When monoclinic NaCu<sub>7</sub>O<sub>4</sub> (P2/m) is calculated with GGA-PBEsol, the atomic volume is 13 Å³ per atom.
When monoclinic Pt<sub>3</sub>S<sub>2</sub>Se<sub>4</sub> (C2/m) (uniaxially strained by -2.4% along [010]) is calculated with r²SCAN+rVV10, the mean density of states in a window of roughly ±0.2 eV centred on E<sub>F</sub> is 0.108 states/eV per atom.
When Ge7Si3 (R3m) is calculated with PET-MAD-S 1.6 (machine-learned potential), the Voigt–Reuss–Hill shear modulus is 42.69 GPa and the modulus of elasticity (Hill average) is 106.8 GPa.
We ran AM05 on rhombohedral Pb<sub>7</sub>S<sub>4</sub>Se<sub>3</sub> (R3m) and found that its ΔE relative to the R-3m ordered structure (29% unlike pairs) is 0.010 meV/atom.